Calculations on LaVRhSn4 in Pnma with PBE yield a theoretical Eg sampled on the k-grid (possibly larger than the full-zone gap, set to 0 when less than 0.1 eV) of 0.00 eV.
With PBE+U, we obtain for Na5TlFeO4 in Cc a theoretical Eg sampled on the k-grid (possibly larger than the full-zone gap, set to 0 when less than 0.1 eV) of 1.39 eV.
With r2SCAN, we obtain for Sr2YCo3O8 in I4/mcm, No. 140 a theoretical Eg sampled on the k-grid (possibly larger than the full-zone gap, set to 0 when less than 0.1 eV) of 0.59 eV.
With PBE, we obtain for Y2Mn5Rh3 in Cmc21, No. 36 a theoretical Eg sampled on the k-grid (possibly larger than the full-zone gap, set to 0 when less than 0.1 eV) of 0.00 eV.
With r2SCAN, we obtain for Ag2FeV3O10 in Pm, No. 6 a theoretical Eg sampled on the k-grid (possibly larger than the full-zone gap, set to 0 when less than 0.1 eV) of 0.00 eV.
Calculations on Eu2Co3Ge5 in Ibam with PBE+U yield a theoretical Eg sampled on the k-grid (possibly larger than the full-zone gap, set to 0 when less than 0.1 eV) of 0.00 eV.
Calculations on RbVSiO4 in Pna21 with r2SCAN yield a theoretical Eg sampled on the k-grid (possibly larger than the full-zone gap, set to 0 when less than 0.1 eV) of 1.65 eV.
Calculations on Sr5Co2TaO10 in P1, No. 1 with r2SCAN yield a theoretical Eg sampled on the k-grid (possibly larger than the full-zone gap, set to 0 when less than 0.1 eV) of 0.00 eV.
With PBE, we obtain for V3CoAl2B in Fd-3m, No. 227 a theoretical Eg sampled on the k-grid (possibly larger than the full-zone gap, set to 0 when less than 0.1 eV) of 0.00 eV.
With r2SCAN, we obtain for Mn2Cu3CoO6 in C2/m a theoretical Eg sampled on the k-grid (possibly larger than the full-zone gap, set to 0 when less than 0.1 eV) of 0.00 eV.
Calculations on Nb2CrPt9 in P63/mmc, No. 194 with PBE yield a theoretical Eg sampled on the k-grid (possibly larger than the full-zone gap, set to 0 when less than 0.1 eV) of 0.00 eV.
Calculations on NaCr3O6 in Cc, No. 9 with r2SCAN yield a theoretical Eg sampled on the k-grid (possibly larger than the full-zone gap, set to 0 when less than 0.1 eV) of 0.00 eV.
Calculations on Co5TlF12 in Cmmm, No. 65 with r2SCAN yield a theoretical Eg sampled on the k-grid (possibly larger than the full-zone gap, set to 0 when less than 0.1 eV) of 0.00 eV.
Calculations on Tl2Co2Ga2O9 in Pbam, No. 55 with PBE+U yield a theoretical Eg sampled on the k-grid (possibly larger than the full-zone gap, set to 0 when less than 0.1 eV) of 0.00 eV.
With PBE, we obtain for Nb3Co4B5C2 in Cmcm, No. 63 a theoretical Eg sampled on the k-grid (possibly larger than the full-zone gap, set to 0 when less than 0.1 eV) of 0.00 eV.
With r2SCAN, we obtain for Co3Fe2RuO8 in Cm, No. 8 a theoretical Eg sampled on the k-grid (possibly larger than the full-zone gap, set to 0 when less than 0.1 eV) of 0.26 eV.
With PBE+U, we obtain for K3ScCo2O6 in Pnnm a theoretical Eg sampled on the k-grid (possibly larger than the full-zone gap, set to 0 when less than 0.1 eV) of 1.56 eV.
With PBE, we obtain for YMoNi11 in Imm2, No. 44 a theoretical Eg sampled on the k-grid (possibly larger than the full-zone gap, set to 0 when less than 0.1 eV) of 0.00 eV.
Calculations on Tb2V2Hg in P2/m, No. 10 with PBE (remark: 4f levels left out) yield a theoretical Eg sampled on the k-grid (possibly larger than the full-zone gap, set to 0 when less than 0.1 eV) of 0.00 eV.
With PBE, we obtain for DyCo4Pb4Sn2 in I-42m, No. 121 (remark: 4f levels left out) a theoretical Eg sampled on the k-grid (possibly larger than the full-zone gap, set to 0 when less than 0.1 eV) of 0.00 eV.
With r2SCAN, we obtain for RbFeAlF6 in Imma a theoretical Eg sampled on the k-grid (possibly larger than the full-zone gap, set to 0 when less than 0.1 eV) of 1.38 eV.